Simulation summary

Crystal, Space group, Case, Functional, Remark, Isotropic hyperfine coupling constant of ¹⁷⁷Hf [MHz], Axial hyperfine constant b of hafnium-177 with A∥ = a + 2b [MHz]
monoclinic HfO2, P21/c, "interstitial H next to interstitial O, charge 0, spin 1/2, about C1 symmetry, nucleus: Hf with 8 O at 2.04 to 2.30 Å, 2.18 Å from the atom with the most spin", r²SCAN on HSE06 geometries, this charge is never the stable one; the isotropic part lacks core polarization, -22.1, -0.86